Formula  Symmetry  Case  Method  Remark  Result
NbSi₂  P6₂22  Ca-for-Nb substitution (Ca_Nb)  optB86b-vdW on r2SCAN geometries  not checked against measurements  dissolution energy of Ca with elemental bulk Ca and Nb as reference states 2.72 eV
hydroxylated anatase TiO₂(001) at a terminal OH coverage of 4.7 nm⁻²  -  surface Ti atom (bonded to 5 O and H; 1.7 Å below the adsorbate-free surface's top heavy atom) beside intact adsorbed SiH2Cl2, at a coverage of 0.78/nm²  r2SCAN ΔSCF on r2SCAN+rVV10 geometries  its lab check passed, but had no case like this; the real surface's full reconstruction is left out; partly dissociated, with a bond stretched by over 18%; its calibration, in a metal, may not carry over; less sure for a transition metal in a compound  Ti 2p3/2 binding energy (referenced to the vacuum level of the adsorbate-free surface, calibrated to one measured line) 463.56 eV
H abstraction from H₂O* to give OH* and H* on Mo(321) bearing 1.2 PhEt per nm²  -  1.67 nm² cell, PhEt: ethylbenzene  rev-vdW-DF2  -  O-H bond length in the transition state (breaking bond) 1.26 Å; TS imaginary mode frequency with a frozen slab (absolute value) 1379 cm^-1; transition-state net Bader charge of the adsorbate -0.42 e; ZPE correction to Ea,fwd -0.20 eV
reaction Al(acac)I2* → AlI2* + acac* on Al/Cu-terminated θ-CuAl2(101)  -  acac: acetylacetonate  rev-vdW-DF2  this method puts whole depositions too far uphill  reaction energy for separately adsorbed reactants and products 0.10 eV
AlN  -  C–B defect pair (C_N–B_Al), charge 0, spin 1/2, about C1 symmetry, nucleus: Al with 3 N at 1.87 to 1.90 Å and 1 C at 2.00 Å, 2.0 Å from the atom with the most spin  PBEsol on HSE06 geometries  the isotropic part lacks core polarization  ²⁷Al Fermi contact coupling A_iso -17.7 MHz; ²⁷Al anisotropic hyperfine constant b (A∥ = a + 2b) 2.20 MHz
Si dangling bond (backed by two N and one O) near the interface of SiO2 on Si3N4  -  0.7 Å into the amorphous Si3N4 from interface 2, total charge +1, reaction: Si-H → bare Si + H on a nearby anion  hybrid DFT (HSE06)  one path at one site in one model; not checked against measurements  back-reaction barrier, Eb,rev 2.43 eV
additional beryllium atom in the amorphous Ti₃₅Al₁₅N₅₀ matrix  -  initial guess: largest voids, structure relaxed, mean across sites  RPBE on r2SCAN geometries  the same calculation in r2SCAN missed its lab check; a learned potential made the glass; the glass settled further at some sites; other atoms move most in some hops; single hops understate the barrier to diffusion  lowest single-hop migration barrier 0.78 eV; solution energy at the easiest hop's saddle against bulk Be 0.86 eV
N_O near the a-HfO₂/a-InGaZn₄O₇ interface  -  at a depth of 0.8 Å in amorphous InGaZn₄O₇ from interface 2, with 1 Hf, 1 In and 2 Zn nearest neighbors  hybrid DFT (HSE06)  one site in one model; a metastable level; the glass itself may hold the carrier; this method missed its lab check  (0/-1) charge transition level above the a-InGaZn₄O₇ VBM 1.53 eV; separation between the amorphous InGaZn₄O₇ conduction-band edge and the 0/-1 trap level, EC − Et 0.95 eV; (0/-1) charge transition level above the a-HfO₂ VBM 1.55 eV; separation between the amorphous HfO₂ conduction-band edge and the 0/-1 trap level, EC − Et 4.01 eV